r²SCAN+rVV10 gives the (0001) surface of ZrS2 [#164] (1T polytype, 17.6 Å slab relaxed in a 1×1 surface cell, cleaved between atomic planes 2.97 Å apart, S-terminated on both sides) (remark: may be a surface state) an E_vac − E_HOMO of 6.78 eV.